{"compound": "YPSe3S", "space_group": "P-1", "system": "at 300 K", "method": "r2SCAN+rVV10", "median speed of the phonons responsible for heat conduction along the hardest heat-flow direction [km s⁻¹]": 1.1, "median relaxation time τ of the heat carriers in the most thermally resistive direction [ps]": 18}
{"compound": "SrScS2F", "space_group": "P4/mmm", "method": "r2SCAN meta-GGA", "position of the strongest infrared absorption band [cm-1]": 337, "band strength A of the most intense IR absorption [km/mol]": 1082, "IR intensity summed over all modes [km/mol]": 3627, "highest polar longitudinal optical phonon frequency [cm-1]": 555}
{"compound": "Zn2TeS", "space_group": "Cm", "method": "r2SCAN meta-GGA", "position of the strongest infrared absorption band [cm-1]": 245, "band strength A of the most intense IR absorption [km/mol]": 231, "IR intensity summed over all modes [km/mol]": 966, "highest polar longitudinal optical phonon frequency [cm-1]": 321}
{"compound": "Ti3SnO8", "space_group": "Immm", "method": "r2SCAN meta-GGA", "remark": "has imaginary modes", "phonon ω_min (imaginary modes negative) [cm-1]": -93, "maximum phonon frequency [cm-1]": 813, "highest Γ-point LO phonon wavenumber [cm-1]": 798}